Computed values

DFT-PBEsol run on Nb4IrPd3Si4 (Pm), point defect Mo_Nb (site 3 of 4), 1 in 8 finished: electronic density of states near the Fermi level (within about 0.4 eV) = 0.544 states/eV per atom
r2SCAN+rVV10 run on TaMoSe2Te2 (P3m1), point defect As_Te (site 1 of 4), 1 in 12 finished: electronic density of states near the Fermi level (within about 0.4 eV) = 0.458 states/eV per atom, spin polarization near E_F = -10.26 %
r2SCAN+D3(BJ)+SOC run on Sc4Ag2CuAl (R-3m), point defect Mg_Ag, 1 in 8 finished: electronic density of states near the Fermi level (within about 0.4 eV) = 0.753 states/eV per atom
DFT-HSE06 run on TiBi4 (C2/c), point defect Hf_Ti, 1 in 6 finished: electronic density of states near the Fermi level (within about 0.4 eV) = 0.537 states/eV per atom
HISS run on W3B2 (P4/mbm), point defect Vac_W^{0} (6-fold site), 30-atom cell finished: electronic density of states near the Fermi level (within about 0.4 eV) = 0.310 states/eV per atom
DFT-PBEsol run on NbWMoCo5 (Amm2), point defect Vac_W^{0}, 32-atom cell finished: electronic density of states near the Fermi level (within about 0.4 eV) = 1.164 states/eV per atom, spin polarization near E_F = -1.70 %, total spin magnetic moment of the cell = 0.517 μ_B, largest atomic spin magnetic moment = 0.728 μ_B
DFT-r2SCAN run on Ti4CuNiAl6 (P-3m1) finished: electronic density of states near the Fermi level (within about 0.4 eV) = 0.558 states/eV per atom, spin polarization near E_F = -26.74 %, largest atomic spin magnetic moment = 0.866 μ_B
BEEF-vdW run on Rb2MoWBr12 (R-3m) finished: electronic density of states near the Fermi level (within about 0.4 eV) = 0.520 states/eV per atom, spin polarization near E_F = 75.88 %, largest atomic spin magnetic moment = 1.274 μ_B
DFT-r2SCAN run on Y3Rh2AuIn3 (P31m), point defect Vac_Rh^{0}, 27-atom cell finished: electronic density of states near the Fermi level (within about 0.4 eV) = 0.614 states/eV per atom
DFT-HSE06 run on Sr3Ni3Ga4 (R3m) (remark: doubtful: the average over energy may be far from the value at the Fermi level itself, and can even change the other way) finished: electronic density of states near the Fermi level (within about 0.4 eV) = 0.296 states/eV per atom
DFT (LDA) run on Cu2Sb-type MnAlGe (P4/nmm), Co substituting for Al, 25% Co finished: electronic density of states near the Fermi level (within about 0.4 eV) = 0.724 states/eV per atom, spin polarization near E_F = -24.10 %, total spin magnetic moment of the cell = 7.903 μ_B, largest atomic spin magnetic moment = 1.688 μ_B
DFT-HSE06 run on Ta3W3Mo2 (Amm2) finished: electronic density of states near the Fermi level (within about 0.4 eV) = 0.524 states/eV per atom